{"compound": "ZnMn2Se4", "space_group": "Fd-3m, No. 227", "system": "-1% biaxial strain in the (001) plane", "method": "PBEsol", "cell volume per atom [A^3/atom]": 20}
{"compound": "HfCoNiSi2", "space_group": "I-4m2, No. 119", "system": "-0.75% biaxial strain in the (100) plane", "method": "PET-OMat-S (machine-learned potential)", "cell volume per atom [A^3/atom]": 13}